With r2SCAN+rVV10, we obtain for a C atom (in a molecule with no bond to the surface; bonded to H and 2 C; one of 5 alike) of intact adsorbed SiPh(OMe)3 on TMS-functionalized α-cristobalite SiO$_2$(101) with 2.4 O-TMS and 2.4 OH per nm² (coverage 0.61 per nm²) (remark: one of several forms of this termination) a bonded C–H distance of 1.08 angstrom, a r(C-C) of 1.39 angstrom and a vertical position with respect to the top non-H surface atom prior to adsorption of 3.4 angstrom.